DFT results

At the a mean-field microkinetic model on optB88-vdW//rev-vdW-DF2 (worse than guessing on published processes) level, thermal ALD of Ru on Ru(0001) from Ru(tmm)(CO)3, then chd (doses: 10 Pa for 2 s then 100 Pa for 10 s, with 5 s purges, chd: 1,3-cyclohexadiene, tmm: trimethylenemethane) (remark: this model missed its lab check; the model has no sink for the precursor's carbon, so any that stays limits growth; no growth of Ru, with solid C favoured; that may be false, as this functional puts deposition too far uphill; the precursor alone deposits more if its residues can form a compound) shows a net Ru GPC at 400 °C of 0.00 atoms/nm².